HSE06 predicts that SiO₂/Si(110) interface with a nearby oxygen vacancy (3.5 Å into the amorphous SiO2 from interface 1, at a site bonded to 2 Si) (remark: one site in one model; not converged with the cell's size; this method missed its lab check) has a spacing of the (q/q−1) and (q+1/q) charge transition levels, U_eff = ε(q/q−1) − ε(q+1/q), at q = +1 of -1.13 eV.
r2SCAN gives N_O in amorphous In-Ga-Zn-O (In:Ga:Zn = 2:2:1) (at an O site originally bonded to Ga at 1.83 Å, Ga at 1.99 Å, In at 2.14 Å) (remark: a learned potential made the glass; not checked against measurements, and a related check on crystals missed; a single hole may be bound too weakly; one site in one model) a correlation energy U including structural relaxation of 0.86 eV.
HISS gives N_O in amorphous In-Ga-Zn-O (In:Ga:Zn = 1:2:1) (at an O site originally bonded to Ga at 1.85 Å, Zn at 1.94 Å, In at 2.27 Å) (remark: a learned potential made the glass; not checked against measurements, and a related check on crystals missed; a single hole may be bound too weakly; one site in one model) a correlation energy U including structural relaxation of 1.47 eV.
DD-PBE0 predicts that the nitrogen-on-oxygen substitutional defect in Ga₂O₃ (amorphous) (at an O site originally bonded to Ga at 1.86 Å, Ga at 1.89 Å, Ga at 1.96 Å) (remark: a learned potential made the glass; not checked against measurements, and a related check on crystals missed; a single hole may be bound too weakly; one site in one model) has a correlation energy U including structural relaxation of 0.37 eV.
HISS gives a near-interface C dangling bond with three Si back-bonds at nitrided SiO₂ on polar-face 4H-SiC (1.0 Å into the 4H-SiC from interface 2, the C face, (000-1), of 4H-SiC against nitrided SiO2) (remark: one site in one model; the same calculation in HSE06 failed its lab check) a spacing of the (q/q−1) and (q+1/q) charge transition levels, U_eff = ε(q/q−1) − ε(q+1/q), at q = 0 of 2.31 eV.
HISS predicts that interstitial O₂ in a-InGaZnO with In:Ga:Zn = 3:2:1 (at a site beside a void where it rests at charge 0 as a triplet O2 molecule, with O bonded to no metal, and O bonded to no metal) (remark: a learned potential made the glass; not checked against measurements, and a related check on crystals missed; one site in one model; includes a lasting rearrangement of the glass) has a correlation energy U including structural relaxation of -0.37 eV.
r2SCAN gives O at an interstitial site in amorphous Ga-Zn oxide (Ga:Zn = 2:1 at. ratio) (at a site where it rests at charge 0 as a peroxide ion, with O bonded to Ga at 1.94 Å, Ga at 1.96 Å, and O bonded to Ga at 1.89 Å, Zn at 2.33 Å) (remark: a learned potential made the glass; not checked against measurements, and a related check on crystals missed; a single hole may be bound too weakly; one site in one model; the holes would rather be in the valence band) a correlation energy U including structural relaxation of 0.51 eV.
r2SCAN gives V_O near the a-Al₂O₃/β-Ga₂O₃(2̄01) interface (1.0 Å into the amorphous Al2O3 from interface 2, at a site bonded to 3 Al) (remark: one site in one model; a lower structure may be missing; the same calculation in HSE06 missed its lab check) a spacing of the (q/q−1) and (q+1/q) charge transition levels, U_eff = ε(q/q−1) − ε(q+1/q), at q = +1 of -0.82 eV.
HSE06 gives H interstitial near the o-Hf₀.₅Zr₀.₅O₂(100)/a-SiO₂ interface (4.1 Å into the orthorhombic Hf0.5Zr0.5O2 from interface 1, bonded to 1 O at charge +1, bonded to 1 Hf + 1 Zr at charge -1) (remark: one site in one model; the H stays a proton, with its electrons on the stack's own atoms; this method missed its lab check) a spacing of the (q/q−1) and (q+1/q) charge transition levels, U_eff = ε(q/q−1) − ε(q+1/q), at q = 0 of -2.54 eV.
HSE06 gives interstitial O in amorphous In-Ga-Zn-O with an In:Ga:Zn atomic ratio of 4:2:3 (at a site where it rests at charge 0 as a peroxide ion, with O bonded to Ga at 1.92 Å, Zn at 2.08 Å, and O bonded to Zn at 1.94 Å, Zn at 1.99 Å) (remark: a learned potential made the glass; not checked against measurements, and a related check on crystals missed; a single hole may be bound too weakly; one site in one model) a correlation energy U including structural relaxation of -0.78 eV.
HSE06 predicts that an N vacancy in the near-interface region of Si₃N₄ on polar-face GaN (6.0 Å into the GaN from interface 2, the N face, (000-1), of GaN against Si3N4, at a site bonded to 4 Ga) (remark: one site in one model; this method missed its lab check) has a spacing of the (q/q−1) and (q+1/q) charge transition levels, U_eff = ε(q/q−1) − ε(q+1/q), at q = +2 of -0.04 eV, a spacing of the (q/q−1) and (q+1/q) charge transition levels, U_eff = ε(q/q−1) − ε(q+1/q), at q = +1 of 2.79 eV and a spacing of the (q/q−1) and (q+1/q) charge transition levels, U_eff = ε(q/q−1) − ε(q+1/q), at q = 0 of 0.10 eV.
TASK gives Si dangling bond back-bonded to two Si and one O near the interface of the HfO₂/SiO₂/Si(001) stack (0.5 Å into the Si from interface 4, the lower (001) face of Si against SiO2) (remark: one site in one model; the same calculation in HSE06 failed its lab check) a spacing of the (q/q−1) and (q+1/q) charge transition levels, U_eff = ε(q/q−1) − ε(q+1/q), at q = 0 of 1.00 eV.
TASK predicts that H_i point defect near the interface of a-Al₂O₃ on a-InGaZn₄O₇ (1.7 Å into the amorphous InGaZn4O7 from interface 2, bonded to 1 O at charge +1, bonded to 2 Zn at charge -1) (remark: one site in one model; its depth differs with its charge; the same calculation in HSE06 missed its lab check) has a spacing of the (q/q−1) and (q+1/q) charge transition levels, U_eff = ε(q/q−1) − ε(q+1/q), at q = 0 of -3.97 eV.
r2SCAN predicts that O_i point defect near the interface of a-HfO₂ on a-SiO₂ (1.8 Å into the amorphous HfO2 from interface 2, bonded to 4 Hf at charge +2, bonded to 2 Hf + 1 Si at charge -2) (remark: one site in one model; includes a wider rearrangement of the stack; the defect moves or rebonds away from this site; not converged with the cell's size; its depth differs with its charge; the same calculation in HSE06 missed its lab check) has a spacing of the (q/q−1) and (q+1/q) charge transition levels, U_eff = ε(q/q−1) − ε(q+1/q), at q = -1 of -0.62 eV.
HSE06 (relaxed in HSE06) predicts that interstitial O in amorphous In-Ga-Zn oxide (In:Ga:Zn = 3:1:1) (at a site where it rests at charge 0 as a peroxide ion, with O bonded to In at 2.26 Å, In at 2.29 Å, In at 2.31 Å, and O bonded to In at 2.27 Å, In at 2.28 Å) (remark: a learned potential made the glass; not checked against measurements, and a related check on crystals missed; one site in one model) has a correlation energy U including structural relaxation of -0.36 eV.
DD-PBE0 predicts that the N_O defect in a-Ga-Zn-O (Ga/Zn = 5/1) (at an O site originally bonded to Ga at 1.79 Å, Ga at 1.88 Å, Ga at 1.91 Å) (remark: a learned potential made the glass; not checked against measurements, and a related check on crystals missed; a single hole may be bound too weakly; one site in one model) has a correlation energy U including structural relaxation of 0.20 eV.